Calculated properties

## GaRhLa (101̄0) (P6̄2m), 12.3 Å slab
HSE06 results
DOS near EF (about ±0.2 eV): 0.618 states/eV per atom

## Mg₂GeO₄ (010) (Pbam), 4.5 Å slab
HISS results
calculated band gap Eg: 5.41 eV
experimental value: Mg2GeO4 (spinel, Fd-3m): optical gap 5.1 eV (film, spectroscopic ellipsometry)

## SnAg₂Se₂Te (Cm), P dopant on a Te site (P_Te), on 1 of 6 sublattice sites
r2SCAN results
lattice parameter a: 7.533 angstrom
length of lattice vector b: 12.84 angstrom
lattice parameter c: 7.208 angstrom
average nearest-neighbor distance at the 4-coordinate dopant site: 2.483 angstrom
ΔV_atom/V_atom: -2.427 %

## Ag₂SiSe₃ (Cm)
HSE06 results
calculated band gap Eg: 0.60 eV

## Pd3Ag2Sn (P2/m), (001) surface, 13.9 Å film
rev-vdW-DF2 results
vacuum work function: 4.79 eV

## Sn₆Cu₄AuCo (100) (C2/m), 12.5 Å slab
HSE06 results
DOS near EF (about ±0.2 eV): 0.402 states/eV per atom

## Ga₃Sc₄Si (Pmm2), Sb dopant on a Si site (Sb_Si), on 1 of 4 sublattice sites
HSE06 results
DOS near EF (about ±0.4 eV): 0.532 states/eV per atom

## Ca2CdHgGe2 (P-4m2)
r2SCAN results
theoretical density: 6.249 g/cc
average nearest-neighbor distance ⟨dNN⟩: 2.940 angstrom
mean bond length at the Hg site for 12-fold coordination: 3.092 angstrom
mean bond length at the Cd site for 12-fold coordination: 3.092 angstrom

## Sn₄Au₄Cu₃Ag (C2/m)
MACE-MPA-0 (machine-learned potential) results
volume: 19.5 Å^3/atom

## SnZn₂Se₄ (P4̄2m), neutral Sn-site vacancy (V_Sn), 28-atom cell, chemical potentials of the pure elements
WC results
remark: doubtful: it includes the strain energy of another functional's geometry
formation enthalpy: 2.53 eV

## Sr2NiCuP2 (P-6m2), (11-20) surface, 9.9 Å film
r2SCAN results
vacuum work function: 3.28 eV

## ordered MoSe₁.₅Te₀.₅, neutral Te-site vacancy (V_Te) in a sheet, 36-atom simulation cell
HSE12s results
remark: doubtful
EA: 4.43 eV

## Ru (0001) (R3̄m), 17.1 Å slab
HISS results
remark: doubtful: it includes the strain energy of another functional's geometry
specific surface energy: 2.93 J/m^2

## Au₃Ti₂ (P4/nmm)
HSE06 results
calculated band gap Eg: 0.00 eV

## Ti3Ta2Nb2N7 (Cm)
r2SCAN results
DOS near EF (about ±0.4 eV): 0.489 states/eV per atom

## Cd₂MgTe₃ (010) (Cc), 20.6 Å slab
PET-MAD-S 1.6 (machine-learned potential) results
specific surface energy: 0.34 J/m^2

## BaHgSnS4 (Ama2), neutral Hg vacancy, 28-atom cell, from the pure elements
HSE06 results
remark: doubtful: it includes the strain energy of another functional's geometry
formation enthalpy: 3.49 eV

## TlOCl, isolated sheet
r2SCAN+rVV10 results
valence band maximum below the vacuum level: 7.83 eV

## BiNa₂Cs (Pmmn)
r2SCAN+SOC results
formation enthalpy: -0.51 eV atom⁻¹

## ordered GaAs₀.₅Sb₀.₅ (Pmn2₁)
r2SCAN results
lattice parameter a: 4.174 angstrom
length of lattice vector b: 16.69 angstrom
lattice parameter c: 5.896 angstrom

## Pd4Si, (101) film, about 9 Å thick, with Au for the outermost Pd
r2SCAN results
DOS near EF (about ±0.2 eV): 0.357 states/eV per atom

## PtRh₂Fe (I4̄m2)
PBEsol results
formation enthalpy: -0.08 eV atom⁻¹

## AlGa₃N₂As₂ (Pm), neutral antisite Al on the As sublattice (Al_As) (next to 4 Ga), 32-atom cell, chemical potentials of the pure elements
PET-OMAD-S (machine-learned potential) results
formation enthalpy: -1.16 eV

## Li₃H₃N₂ (Pm), neutral H-site vacancy (V_H) (site 1 of 2), 32-atom cell, chemical potentials of the pure elements
PET-OMat-S+D3(BJ) (machine-learned potential) results
formation enthalpy: 2.37 eV

## PdCs₂H₄ (100) (P4₂/mnm), 12.2 Å slab
HSE06 results
calculated band gap Eg: 3.97 eV

## Ag₃PTe₄ (100) (Pmn2₁), 4.3 Å slab
r2SCAN results
specific surface energy: 0.38 J/m^2

## Ba2ZnO3 (C2/c), Si substituting for O (site 1 of 4), 1 in 12
MACE-MPA-0+D3(BJ) (machine-learned potential) results
ΔE_sub: 5.60 eV

## CsRb4Br5 (Immm), (010) surface, 10.4 Å film
HSE06 results
valence band maximum below the vacuum level: 6.54 eV

## Ag₂TiF₈ (P3̄m1)
r2SCAN results
volume: 13.9 Å^3/atom

## ZnCd₃S₃Te (112̄0) (R3m), 8.3 Å slab
PBEsol+D3(BJ) results
remark: doubtful: it includes the strain energy of another functional's geometry
specific surface energy: 0.84 J/m^2

## SnTi₂ (P6₃/mmc), Sb dopant on a Sn site (Sb_Sn), on 1 of 12 sublattice sites
r2SCAN results
remark: doubtful: the average over energy may be far from the value at the Fermi level itself, and can even change the other way
DOS near EF (about ±0.4 eV): 0.849 states/eV per atom

## IrTiGe (P6̄2c), neutral Ti-site vacancy (V_Ti), 36-atom simulation cell
HSE06 results
DOS near EF (about ±0.4 eV): 0.337 states/eV per atom